## La2TeI2, sheet
PW91 results
WF: 3.9 eV

## GaInSSe, atomically thin sheet, isotropic in-plane strain of +1%
PBE0@PBE results
theoretical minimum direct band gap: 3.087 eV

## monoclinic TaWSeTe3 (Pm)
LAK results
D(E) averaged from about 0.4 eV below to about 0.4 eV above E_F: 0.369 states/eV per atom

## tetragonal In2NAs (P-4m2)
PBEsol results
density ρ: 6.250 g/cm³
nearest-neighbor distance averaged over all atoms: 2.325 Å
unit-cell parameter a: 3.908 Å
lattice parameter c: 5.543 Å
mean N-site bond distance (CN = 4): 2.244 Å

## rhombohedral Sn3VS7Te (R3m)
SevenNet-0 (machine-learned potential) results
lowest q = 0 optical phonon frequency ν_opt (minus sign if imaginary): 42.06 cm⁻¹

## RuNiCo3 (I4mm)
PBEsol results
remark: doubtful: it includes the strain energy of another functional's geometry
enthalpy of formation: 0.2 eV atom⁻¹

## rhombohedral TaZrC2 (R-3m)
revTPSS results
atomic volume: 12 Å3/atom

## monoclinic ZnMg2CdO4 (Pm)
PBEsol results
directional harmonic mean hole mass ⟨1/m_h*⟩⁻¹: 1.027 m_e